{"compound": "C2H2 on hydroxylated α-Al2O3(0001) with 15.3 bridging OH per nm²", "system": "intact molecule, surface coverage 0.73 nm^-2", "method": "RPBE-D3//r²SCAN+rVV10", "remark": "not checked against measurements", "adsorption energy E_ads (negative = exothermic) [eV]": -0.37}
{"compound": "O vacancy in amorphous In–Ga–Zn–O with a cation ratio In:Ga:Zn of 3:1:2", "system": "168-atom cell, configuration 7", "method": "DD-PBE0", "remark": "a learned potential made the glass; not checked against measurements", "energy of the conduction band minimum relative to the (+2/0) transition level, between each charge state's most favourable site [eV]": -0.34}
{"compound": "gas-phase reaction GaMe2(OEt) → GaMe(OEt) + Me", "method": "r²SCAN-D4//PBE0-D3(BJ)", "remark": "not checked against measurements", "bond-breaking enthalpy at 298 K [kJ/mol]": 287.5}
{"compound": "beta-Si3N4", "system": "v_N–Si_N center, q = +1, S = 1/2, 3-fold and 3-fold coordinated N sites with mean Si–N distances of 1.73 and 1.74 Å, approximate C1 symmetry", "method": "DD-PBE0 on HSE06 geometries", "total spin population on the N atoms [electrons]": 0.29, "total spin population on the Si atoms [electrons]": 0.71}